DFT results

Formula; Space group; Functional; Magnetic moment per atom [μ_B/atom]
Na2RbAs; Pmmn; HSEsol; 0.00